When a freestanding (110) thin film (t = 1.3 nm) of scandium trialuminide (Al₃Sc) (Pm3̄m) (9 atomic layers, Al-terminated on both sides, ordered F adlayer of 4.2 atoms/nm² on the top surface, T = 300 K, transport along [001]) is calculated with RPBE on rescaled r2SCAN geometries (remark: not checked against measurements), the ballistic conductance per width (Fermi level shifted by -0.2 eV) is 9.24 G₀/nm, the ballistic conductance per width (Fermi level shifted by -0.1 eV) is 10.0 G₀/nm, the ballistic conductance per width (Fermi level shifted by +0.1 eV) is 8.41 G₀/nm and the ballistic conductance per width (Fermi level shifted by +0.2 eV) is 8.30 G₀/nm.

We ran rev-vdW-DF2 on an isolated Ir atom on a WSe₂ monolayer under 3% in-plane biaxial tensile strain (remark: the same calculation in r2SCAN+rVV10 missed its lab check on metal adatoms) and found that its adsorption energy from the free atom (negative if bound) is -3.044 eV.

When the etch step (*Si)2(*SiCl)SiCl + Br(g) → Si-Br-Si, with the radical bridging the two atoms whose bond has parted (Br• breaking the Si-Si dimer bond) on dimer-reconstructed Si(100)-(2×1) surface with each dimer atom capped by one Cl (lateral cell area of 1.18 nm²) is calculated with rev-vdW-DF2//r2SCAN+rVV10 (remark: r2SCAN+rVV10 missed its lab check on barriers; a barrierless path may exist; other bonds change too; semilocal DFT tends to lower or remove radicals' barriers; the path was followed in a higher electronic state; the saddle covers only part of the step; without the halogen atom's spin-orbit coupling), the transition-state energy (relative to the separated reactants) is -0.27 eV.

We ran optB88-vdW on rev-vdW-DF2 geometries on an ordered monolayer of the phosphonic acid C18H39O3P (R-PO(OH)2 → RPO3H* + ½ H2, R = octadecyl) on clean Pt(111) (remark: not checked against measurements; a small difference, which magnifies errors) and found that its reaction energy per added molecule (on going from 3.75 to 4.28 per nm², negative if favourable) is -1.9 eV.

When the etch step *Ga + *AsH + HF(g) + NH3(g) → *Ga-F + *AsH-H + NH3(g) (HF splitting its H-F bond over Ga and AsH, with NH3 as the proton's relay) on GaAs(110), with one OH on each top Ga and one H on each top As (1.35 nm² cell) is calculated with r2SCAN+rVV10 (remark: not checked against measurements; the surface is metastable, as it has a lower form), the co-adsorption energy of both molecules before reaction (negative if bound) is -1.51 eV.

We ran rev-vdW-DF2 on an ordered monolayer of the phosphonic acid C10H6F17O3P (R-PO(OH)2 → RPO3H* + ½ H2, R = 1H,1H,2H,2H-perfluorodecyl) on bare Rh(111) (3.22 molecules per nm², 2 per cell) (remark: this kind of calculation missed its lab check; such changes were mostly too negative) and found that its change in work function on coating is -0.67 eV.

We ran r2SCAN+rVV10 on the reaction H(g) + NH2* → NH* + H2(g) (abstraction by a radical) at a surface C atom on (110) surface of diamond covered with hydrogen except at the reaction site (C-H at a neighbouring site, 1.07 nm² periodic surface cell) (remark: this method missed its lab check on barriers) and found that its activation barrier (from the adsorbed state) is 0.10 eV, its transition-state energy (relative to the separated reactants) is -0.09 eV, its reverse barrier (from the adsorbed products) is 0.52 eV and its overall barrier (largest rise from any state to a later one, desorption included) is 0.10 eV.

When S transport along the Σ9 (114)[11̄0] symmetric tilt GB in bcc Mo is calculated with RPBE (remark: the same calculation in r2SCAN missed its lab check), the segregation energy from its most stable site in bulk Mo (negative if bound) is -2.55 eV.

When nickel monosilicide (NiSi) (Pnma) (MnP-type, b < a < c, uniaxial strain perpendicular to (001), transverse lattice vectors fixed) is calculated with DFT-r2SCAN (remark: the structure may change to another form before the highest stress; past the first instability in r2SCAN), the shortest Ni-Si distance (among the unstrained crystal's neighbours, at the highest stress) is 2.43 Å and the longest Ni-Si distance (among the unstrained crystal's neighbours, at the highest stress) is 2.75 Å.

When CHCHCHCHC adsorbed on the Al/Cu-terminated (001) surface of η2-CuAl, indexed with b < c < a is calculated with rev-vdW-DF2, the shortest bond from adsorbate C to surface Al is 1.94 Å, the shortest bond from adsorbate C to surface Cu is 2.16 Å, the longest C-C bond length within the adsorbate is 1.45 Å and the longest C-H bond length within the adsorbate is 1.10 Å.

We ran ωB97M-V//r2SCAN+rVV10 on the etch step (*O)SiF3 + HF(g) + NH3(g) → *OH + NH3(g) + SiF4(g) (HF breaking the last Si-O back bond, with NH3 as the proton's relay; once the site has reacted with 1 HF) on amorphous SiO₂ with an OH coverage of 4.1 nm⁻² (initial first coordination shell of one Si: F at 1.56, 1.57, 1.57 Å and O at 1.59 Å, in-plane cell area 1.45 nm²) (remark: not checked against measurements; a better way to the gas may need less; one patch of a glass that a learned potential made; one site of one small amorphous model; the product is barely a minimum; the surface is metastable, as it has a lower form) and found that its desorption energy of both gaseous products is 1.03 eV.

When the reaction O-H* + O-SnBr3* → (O)2SnBr2* + HBr (later ligand exchange; following O-H* + SnBr4 → O-SnBr3* + HBr; the grafted Sn is bonded to one O and one OH of the surface) on hydroxylated rutile SnO₂(110) with 4.7 terminal OH and 4.7 bridging OH per nm² (1.29 nm² slab cell) is calculated with rev-vdW-DF2//r2SCAN+rVV10 (remark: r2SCAN+rVV10 missed its lab check on barriers; sensitive to the slab's thickness), the activation barrier is 1.03 eV, the reverse barrier (from the adsorbed products) is 0.03 eV and the overall barrier (largest rise from any state to a later one, desorption included) is 1.24 eV.

We ran DFT-r2SCAN on an O atom (bonded to 2 Ga and 1 Zn; to 2 Ga and 2 Zn without the defect; 3.03 Å from the defect) at an O vacancy (charge +2; the missing O was bonded to 1 Ga and 3 Zn; nearest metals Ga at 2.1 Å, Zn at 2.7 Å, Zn at 2.8 Å, Zn at 2.9 Å and Ga at 3.2 Å) in amorphous Ga-Zn oxide (Ga:Zn = 1:1) (remark: such values missed their lab check; a learned potential made the glass; includes a lasting rearrangement of the glass) and found that its quadrupole coupling C_Q of ¹⁷O is 5.91 MHz and its field-gradient asymmetry η is 0.60.

We ran DFT-r2SCAN on an extra Li atom in amorphous GeS2 (charge +1, mean over cells) (remark: a learned potential made the glass) and found that its Bader charge of Li (at the transition state of migration) is 0.92 e, its net spin moment (at the transition state of migration) is 0.0 μB, its distance from Li to its nearest atom (at the transition state of migration) is 2.50 Å and its strain energy of the glass (at the transition state of migration) is 0.06 eV.

We ran rev-vdW-DF2 on an adsorbed cobalt cluster of 5 atoms on clean α-MoO₃(010) (best structure from the search, no reaction with the substrate) (remark: the same calculation in r2SCAN+rVV10 missed its lab check; an atom lies within the surface; the flat form isn't level) and found that its energy per atom relative to the bulk metal is 1.12 eV, its binding energy per atom against free atoms (positive if bound) is 4.05 eV and its energy to split into adsorbed clusters of 3 and 2 atoms is 0.17 eV.

We ran r2SCAN on r2SCAN+rVV10 geometries on a C atom (in C12H29N3Ta; bonded to N and 3 C) of the adsorbed product of the step O-H* + Ta(NtBu)(NEt2)3 → O-Ta(NtBu)(NEt2)2* + HNEt2 on hydroxylated monoclinic ZrO2(001), with 7.5 bridging OH per nm² (coverage 0.93 per nm²) (remark: the product may have lower forms) and found that its Bader charge of C (ground state) is 0.48 e, its Bader charge of C (with the core hole, counting its charge) is -0.65 e and its adsorbate's gain of Bader electrons with the core hole (which overstates the charge transfer) is 0.16.